[r2SCAN meta-GGA] Y5Ge3 (#193), Pd_Ge, 1 in 12: electronic DOS in a window of about ±0.4 eV centered on the Fermi energy = 0.609 states/eV per atom
[MACE-MPA-0 (machine-learned potential)] RuBa3NaO6 (#167), Cs_Ba, 1 in 12 (remark: not the ground state): substitution energy = 3.18 eV